r2SCAN+rVV10 predicts that Cl6 Cs3 In1 Tl2 [C2/m, no. 12] has a cell volume per atom of 36.4 Å³ per atom.

r2SCAN + spin-orbit coupling gives monoclinic Ga2S3 [Cc] a valence-band spin splitting of 0.00 meV, a valence-band spin-splitting strength αv of 0.05 eV Å and a spin splitting ΔCB of 0.00 meV.